{"compound": "zinc-blende SiC (3C, F-43m) with 6.25% P substitution on the C sublattice (3.0×10²¹ dopants/cm³)", "system": "periodic charge-neutral doping, pristine r2SCAN lattice constants, SOC not included", "method": "TASK on r2SCAN geometries", "remark": "the same calculation in HSE06 missed its lab check", "m*_opt (undoped host, rigid bands, same electron concentration) [m₀]": 0.385, "unscreened plasmon energy of the undoped host at matched electron density in the rigid-band approximation (RBA) [eV]": 3.29}
{"compound": "Sb-doped Si₃Ge (P-4m2, 1.5×10²¹ cm⁻³, 12.5% of Ge sites substituted)", "system": "neutral dopants arranged periodically in an ordered alloy, fixed undoped r2SCAN cell, without spin-orbit interaction", "method": "LAK on r2SCAN geometries", "remark": "the same calculation in HSE06 missed its lab check; the sampled k-points may miss some valleys", "optical effective mass of the undoped host with the same number of electrons added in a jellium background [m₀]": 0.473, "bare free-carrier plasmon energy of the impurity-free host with the same number of added electrons in jellium [eV]": 2.10}
{"compound": "2H-WSe2 (P63/mmc) with As on 2.08% of the Se sites (6.7×10²⁰ cm⁻³)", "system": "bulk layered crystal, periodic array of neutral dopants, at the undoped r2SCAN+rVV10 lattice, no spin-orbit coupling", "method": "TASK on r2SCAN+rVV10 geometries", "remark": "the same calculation in HSE06 missed its lab check", "plasma effective mass of holes (undoped host, rigid bands, same carrier density) [m₀]": 0.816, "unscreened plasma energy of the undoped host in the rigid-band approximation at the same hole concentration [eV]": 1.07}
{"compound": "2H-WSe2 (P63/mmc) with Ta on 2% of the W sites (3.2×10²⁰ cm⁻³)", "system": "bulk layered crystal, periodic array of neutral dopants, at the undoped r2SCAN+rVV10 lattice, no spin-orbit coupling", "method": "r2SCAN on r2SCAN+rVV10 geometries", "remark": "the same calculation in HSE06 missed its lab check", "plasma effective mass of holes (undoped host, rigid bands, same carrier density) [m₀]": 0.855, "unscreened plasma energy of the undoped host in the rigid-band approximation at the same hole concentration [eV]": 0.721}